First-principles data

Crystal  Space group  System  Theory  Remark  Result
Ni5 Si1  No. 59  -  PBEsol  -  lowest optical phonon frequency at Γ (imaginary shown as negative) 77.15 cm-1
Ge1 Mg3 N8 Si4  No. 5  neutral vacancy on the Si sublattice (site 1 of 3), calculated in a cell of 32 atoms  LDA  -  computed energy of the lowest unoccupied state relative to the highest occupied state 0.051 eV
ordered TiNiGe0.25Si0.75  No. 6  Sc-on-Ti substitution (next to 1 Ge, 6 Ni and 4 Si), 25% Sc-doped  PBEsol  -  mean density of states in a window of roughly ±0.4 eV centred on EF 0.645 states/eV per atom
(100)-oriented H1 I2 K1 surface  No. 140  thickness t = 11.8 Å  HSE12s  -  computed Eg (direct) 4.789 eV
Sr2P  Fd-3m  (001) surface, 6.2 Å film  SevenNet-l3i5 (machine-learned potential)  -  surface energy 0.36 J m⁻²
Bi5 Pt1 Sr8  No. 82  neutral Sr interstitial, calculated in a cell of 28 atoms  HSE06  -  mean density of states in a window of roughly ±0.4 eV centred on EF 0.022 states/eV per atom
(101)-oriented Hf4 P1 Si1 surface  No. 124  thickness t = 10.1 Å  rev-vdW-DF2  doubtful: it includes the strain energy of another functional's geometry  surface energy 2.33 J m⁻²
BaMnS2O8  R-3  neutral O vacancy (4-fold site), 36-atom cell  r²SCAN  -  total spin moment ms of the cell 15 μ_B; maximum site-projected spin moment 4.443 μ_B
Al1 Cu1 Pd1 Zn1  No. 99  Li-on-Zn substitution, substitution level 1/8  r²SCAN+SOC  -  substitutional energy -0.16 eV
(110)-oriented Ag1 Co1 Zr4 surface  No. 123  thickness t = 9.0 Å  EAM (force field)  -  surface energy 1.56 J m⁻²
(11-20)-oriented Au1 La1 Si1 surface  No. 187  thickness t = 8.6 Å  PBEsol  -  work function 3.66 eV
S2 Se1 Y4  No. 166  Br-on-S substitution, substitution level 1/8  optB86b-vdW  doubtful: it includes the strain energy of another functional's geometry  substitutional energy 2.19 eV
Bi1 Sb1 Zr6  No. 200  As-on-Bi substitution, substitution level 1/4  PBEsol  -  mean density of states in a window of roughly ±0.4 eV centred on EF 1.273 states/eV per atom
Pt2 Sc1 Zn1  No. 139  -  HSE03  -  mean density of states in a window of roughly ±0.4 eV centred on EF 0.265 states/eV per atom
(010)-oriented Cu5 Ru1 Ti6 surface  No. 35  thickness t = 19.6 Å  HSE06  doubtful: it includes the strain energy of another functional's geometry  surface energy 1.80 J m⁻²
(001)-oriented ordered Sn0.5Ge0.5O2 surface  No. 12  thickness t = 22.3 Å  HSE06  -  mean nearest-neighbour (NN) spacing 1.917 Å; distance between the top and bottom atomic planes of the slab 21.59 Å; min. internuclear distance 1.829 Å
Cu1 Sr1  No. 194  Pd-on-Cu substitution (site 2 of 2), substitution level 1/16  HSE06  -  substitutional energy -1.24 eV
(100)-oriented Ga3 V5 surface  No. 119  thickness t = 9.1 Å  HSE06  -  computed band gap 0.00 eV
Be12 W1  No. 139  neutral Be-on-W antisite, calculated in a cell of 52 atoms  r²SCAN  -  mean density of states in a window of roughly ±0.4 eV centred on EF 0.136 states/eV per atom
Ge1 O8 Ti1 Zr2  No. 82  Al-on-Ge substitution, substitution level 1/4  SCAN+rVV10  -  computed widest DOS gap near the Fermi level EF 3.493 eV; computed energy of the lowest unoccupied state relative to the highest occupied state 0.000 eV
(110)-oriented Ag3 Al2 Cu1 surface  No. 99  thickness t = 4.3 Å  r²SCAN  -  surface energy 1.07 J m⁻²
Mn1 O8 Pt3  -  neutral vacancy on the Pt sublattice in a sheet, calculated in a cell of 36 atoms  r²SCAN  not the ground state  ionization potential (IP) 7.63 eV
Nb2 Pd1 Se6  No. 12  neutral vacancy on the Se sublattice (site 1 of 3), calculated in a cell of 45 atoms  HSE06+D3(BJ)  -  mean density of states in a window of roughly ±0.4 eV centred on EF 0.205 states/eV per atom
H8 K1 N3  No. 20  neutral vacancy on the K sublattice, calculated in a cell of 48 atoms  r²SCAN  doubtful: the result may have an error that comes from the set-up or the analysis  mean outward NN displacement Δr around the defect 0.075 Å